yttrium cobalt silicide YCo2Si2 in I4/mmm by r²SCAN → formation energy -0.76 eV per atom
Fe2Mn3Ni2RuZr4 in Amm2 by r²SCAN → formation energy -0.26 eV per atom
Ti4N5 in P-4m2 by r²SCAN → formation energy -1.68 eV per atom
strontium cobalt ruthenium oxide Sr2CoRuO6 in P4/mbm by r²SCAN → formation energy -2.06 eV per atom
Fe2O10Se3 in P-1 by r2SCAN+U → formation energy -1.13 eV per atom
indium tin fluoride InSnF5 in C2/c by HSEsol → formation energy -2.48 eV per atom
rock-salt ZnS in Fm-3m by r²SCAN → formation energy -0.67 eV per atom [measured: ZnS (sphalerite, F-43m): formation enthalpy = -202.9 kJ/mol (298 K)]
Th2MnIr2 intermetallic in Immm by r²SCAN → formation energy -0.79 eV per atom
NaCa13Cm(O2)15 in I4 by r²SCAN → formation energy -2.06 eV per atom
lithium antimonate in R3c by r2SCAN+rVV10 → formation energy -1.89 eV per atom
In7O24SbY8 in P-1 by r2SCANh → formation energy -2.76 eV per atom
As2OsPt2Sb2Te2 in P2_1 by r2SCAN+rVV10 → formation energy -0.40 eV per atom